compound; symmetry; functional; result
NiAsSe; P2_13; rSCAN; density of states within about 0.4 eV of the Fermi level 0.474 states/eV per atom
Zn2TiGeO6; R3; MACE-MPA-0+D3(BJ) (machine-learned potential); "shear modulus (Hill average) 51.58 GPa; Young's modulus (Hill average) 140.6 GPa; elastic constant C11 310.6 GPa; elastic constant C12 153.5 GPa; elastic constant C13 98.85 GPa; elastic constant C33 242.8 GPa"